Ga2In5N7 [#119] | PET-OMat-S (machine-learned potential) | formation energy -0.08 eV/atom
AlGaNAs [#17], antimony atom occupying an arsenic lattice site, 1 in 8 | HSE12s | density of states within about 0.4 eV of the Fermi level 0.118 states/eV per atom
Ni3AuInBi [P3m1], (11-20) surface, 4.4 Å film | AM05 (remark: doubtful: it includes the strain energy of another functional's geometry) | surface energy 1.09 J/m2
Rh25Zr2 [#166], far pair | DFT-PBEsol | density of states within about 0.4 eV of the Fermi level 1.268 states/eV per atom | interaction energy of the pair (negative for attraction) 0.111 eV
ZnCdI4 [#115], gallium atom occupying a zinc lattice site, 1 in 4 | DSH (remark: doubtful) | net spin moment of the cell 0.500 μB | largest spin moment on one atom 0.157 μB
Cd2PbRbCsSe4 [#8] | rSCAN (remark: doubtful: it includes the strain energy of another functional's geometry) | energy of mixing from Rb2PbCd2Se4 and Cs2PbCd2Se4 in the C2/m structure 2.085 meV/atom
KPdH [Cmcm], neutral Pd vacancy, 36-atom cell | DFT (r2SCAN) | mean outward shift of the defect site's first shell of neighbours 0.031 Å | largest shift of a host atom 0.370 Å
D022 TaNi3 [I4/mmm], (100) surface, 7.2 Å film | r²SCAN+rVV10 | density of states within about 0.2 eV of the Fermi level 0.953 states/eV per atom
CoZr6Se2 [#157] | PBEsol+DMFT | largest lasting moment of a d shell in the paramagnet 0.119 μB | largest instantaneous moment of a d shell 1.454 μB
Cu2NiTi, (001) film, about 10 Å thick ({001} on the underlying tetragonal axes), with Al for the outermost Cu | optB86b-vdW | calculated band gap 0.00 eV
CaHgBr2 [R-3m] | r²SCAN+SOC | mean electron effective mass 0.54 m_e
Mg5AgSn4 [P4/mmm], neutral H interstitial, 40-atom cell | N12 | density of states within about 0.4 eV of the Fermi level 0.416 states/eV per atom